Calculated properties

- Pd7In intermetallic [Fm-3m], (110) surface: LDA electron work function 5.12 eV
- tetragonal chromium monoboride, (110) surface: r2SCAN electron work function 5.18 eV [experiment: CrB (Cmcm): work function = 3.03 eV (298 K)]
- K2F (potassium fluoride) [P63/mmc], (10-13) surface: r2SCAN electron work function 2.15 eV
- NaLu6Pt7 intermetallic [R-3], (10-10) surface: r2SCAN electron work function 3.33 eV
- NbB2 [P-3m1], (0001) surface: PBEsol electron work function 6.38 eV [experiment: NbB2 (P6/mmm): work function = 3.65 eV (thermionic emission)]
- YThRu2 intermetallic [Amm2], (100) surface: r2SCAN electron work function 2.97 eV
- La3CTe [Pnma], (101) surface: PBEsol electron work function 2.93 eV
- Pt2CuB [Cmcm], (130) surface: r2SCAN electron work function 5.30 eV
- divanadium phosphide [Pnma], (210) surface: r2SCAN electron work function 4.44 eV
- Ta10C9 (tantalum carbide) [C2/m], (100) surface: r2SCAN electron work function 3.33 eV
- Li2CaRh2Ga2 [R-3m], (0001) surface: r²SCAN+rVV10 electron work function 2.80 eV
- K5Th4Ir12Si12 (potassium thorium iridium silicide) [Cmmm], (010) surface: r²SCAN+rVV10 electron work function 2.10 eV
- Mo5N6 (molybdenum nitride) [P63/mcm], (11-20) surface: r2SCAN electron work function 3.95 eV
- La5RhSn4 intermetallic [Cmcm], (010) surface: r2SCAN electron work function 2.47 eV
- KMo2O5 (potassium molybdenum oxide) [Immm], (001) surface: r2SCAN electron work function 1.06 eV
- Fe2NiSi3 (iron nickel silicide) [Cmmm], (100) surface: r2SCAN electron work function 4.77 eV
- Nd3Cu4Ge4 (neodymium copper germanide) [Immm], (011) surface: r2SCAN electron work function 3.47 eV
- Cu4Se5S [Pmmn], (100) surface: r2SCAN electron work function 5.38 eV
- MnFe3N4 (manganese iron nitride) [Pmc21], (120) surface: r2SCAN electron work function 4.36 eV
- Ti6C2N [P42/mnm], (110) surface: r2SCAN electron work function 3.51 eV
- TaWCoPb intermetallic [I4/mmm], (001) surface: r2SCAN electron work function 4.42 eV
- ScCuSn intermetallic [F-43m], (100) surface: r2SCAN electron work function 3.77 eV
- Ca2CuSi3 (calcium copper silicide) [P6/mmm], (20-21) surface: r2SCAN electron work function 3.72 eV
- TaW2Co2NiB3 [Pnma], (101) surface, no spin: r2SCAN electron work function 4.89 eV
- CsNi3Ge3Si [R-3m], (0001) surface, no spin: r²SCAN+rVV10 electron work function 1.86 eV
- HfWN2 (hafnium tungsten nitride) [P63/mmc], (10-15) surface: r2SCAN electron work function 4.02 eV
- AlB2-type HfB2 [P6/mmm], (10-12) surface: r2SCAN electron work function 4.05 eV [experiment: HfB2 (P6/mmm): work function = 3.6 eV (298 K)]
- CuH2S4 [C2/m], (20-1) surface: r²SCAN+rVV10 electron work function 4.92 eV
- Mg3Pt17Ga4 intermetallic [Pmmm], (110) surface: r2SCAN electron work function 4.95 eV
- TbFeSi2 [P21/m], (100) surface: r2SCAN electron work function 3.08 eV
- La3Pd3O11 [Pn-3], (100) surface: r2SCAN electron work function 4.66 eV
- Ba2P [R-3m], (0001) surface: r2SCAN electron work function 2.74 eV